DFT results

Formula & Space group & Functional & CIELAB lightness & Color coordinate a* & Color parameter b* & C* (CIELAB color) \\
\hline
ZrCr2 & Cmcm & r²SCAN & 80 & -3 & 4 & 5 \\
nickel tin germanide (Ni8Sn2Ge) & Immm, no. 71 & r²SCAN & 79 & 1 & 12 & 12 \\
Pd2TeSe2 & P2_1/m, no. 11 & r²SCAN & 80 & -1 & 5 & 5 \\
La-Ir compound La4Ir3 & I-43d, no. 220 & r²SCAN & 76 & 1 & -7 & 7 \\
Ba-Pd-Ga compound Ba2Pd3Ga & Cmcm, no. 63 & r²SCAN & 75 & -2 & 6 & 6 \\
ordered Hf1.5Zr0.5Ni & Cmcm, no. 63 & r²SCAN & 82 & 0.00 & 6 & 6 \\
Y6In2O & Fm-3m & r²SCAN & 78 & -4 & 11 & 11 \\
strontium copper silver nitride (Sr2CuAgN) & P4/mmm, no. 123 & r²SCAN & 70 & -3 & -2 & 4 \\
tungsten palladium boride (W3PdB3) & Cmcm, no. 63 & r²SCAN & 79 & -2 & 2 & 2 \\
Pd3Au2Zn2 & C2/m & r²SCAN & 79 & 0.00 & 2 & 2 \\
lanthanum palladium germanide (La3Pd3Ge8) & C2/m, no. 12 & r²SCAN & 79 & 0.00 & 3 & 3 \\
Ba-Ag-Zn compound Ba2AgZn2 & C2/m, no. 12 & r²SCAN & 84 & 0.00 & 7 & 7 \\
ZrAs & R3m & r²SCAN & 72 & 5 & -1 & 5 \\
Zr-Cu-Zn compound ZrCuZn & Immm, no. 71 & r²SCAN & 85 & -2 & 10 & 10 \\
Sr-Rh compound SrRh3 & R-3m, no. 166 & r²SCAN & 86 & -2 & 5 & 5 \\
calcium copper phosphide (CaCu2P2) & I4/mmm, no. 139 & r²SCAN & 73 & -2 & 3 & 4 \\
Pd-Pt-Sn compound Pd8Pt2Sn & C2/m, no. 12 & r²SCAN & 86 & 1 & 4 & 4 \\
Sr2MgZn3 & Imm2 & r²SCAN & 87 & -3 & 7 & 8 \\
strontium rhodium antimonide (Sr3Rh4Sb4) & Immm, no. 71 & r²SCAN & 74 & 3 & 5 & 6 \\
SrBiB2O6 & C2/c, no. 15 & r²SCAN & 43 & -6 & 3 & 6 \\
Ba-Mg-Pd-Ga compound Ba2MgPd4Ga3 & P-4m2, no. 115 & r²SCAN & 83 & -4 & 16 & 16 \\
La2Pd6P3 & P-62m & r²SCAN & 77 & -3 & 3 & 4 \\
yttrium platinum aluminum silicide (Y2Pt4Al3Si) & P-4m2, no. 115 & r²SCAN & 77 & 5 & 7 & 9 \\
Zr6MoRu5 & Cmmm & r²SCAN & 79 & 0.00 & 1 & 1 \\